crystal & method & static ε$_{r}$ \\
\hline
ScAlO$_{3}$ perovskite & PBE0 & 18.3 \\